{"formula": "a-B₂₉Co₇₁", "xc": "DFT (r2SCAN)", "remark": "a learned potential made the glass", "density (d) [g/cc]": 8.129, "mean coordination number": 11.945, "mean nearest-neighbour bond distance [Å]": 2.353, "ΔEf [eV per atom]": -0.004}